When CoPt7 [Fm-3m] is calculated with DFT (LDA), the density of states N(E) averaged over approximately EF ± 0.2 eV is 1.659 states/eV per atom, the near-EF spin polarization is -26.97 % and the maximum local spin moment is 1.992 Bohr magnetons.
When TiNbCo5Pt [Pmm2] is calculated with DFT (LDA) (remark: doubtful: the average over energy may be far from the value at the Fermi level itself, and can even change the other way), the density of states N(E) averaged over approximately EF ± 0.2 eV is 0.999 states/eV per atom.